1. HfSiO4 [P21], -3% biaxial strain in the (001) plane, other dimensions held: GGA-PBEsol (remark: doubtful) hole mass (harmonic mean over directions) 4.009 m_e
2. CdSiCS [P3m1, No. 156]: GGA-PBEsol hole mass (harmonic mean over directions) 0.442 m_e, shear modulus (Hill average) 63.82 GPa, Young's modulus (Hill average) 163.0 GPa, elastic constant C11 208.3 GPa, elastic constant C12 64.76 GPa
3. copper indium gallium oxide Cu2InGaO4 [P-3m1, No. 164]: AM05+U (remark: doubtful) hole mass (harmonic mean over directions) 2.250 m_e
4. copper aluminum gallium oxide Cu2AlGaO4 [P-3m1, No. 164]: LDA (remark: doubtful) hole mass (harmonic mean over directions) 2.088 m_e
5. GaSc3O6 [R3], -1% biaxial strain in the (0001) plane: rev-vdW-DF2 (remark: doubtful) hole mass (harmonic mean over directions) 2.778 m_e
6. WSSe [P3m1, No. 156], +0.8% biaxial strain in the (0001) plane: PBE+D3(BJ) hole mass (harmonic mean over directions) 0.780 m_e, energy relative to the unstrained cell 1.785 meV/atom, mean in-plane stress, positive in tension 2.077 GPa
7. LiBS2 [R3m], at 4 GPa: GGA-PBE hole mass (harmonic mean over directions) 0.800 m_e
8. SnSiO4 [F-43m, No. 216]: GGA-PBE (remark: doubtful) hole mass (harmonic mean over directions) 2.584 m_e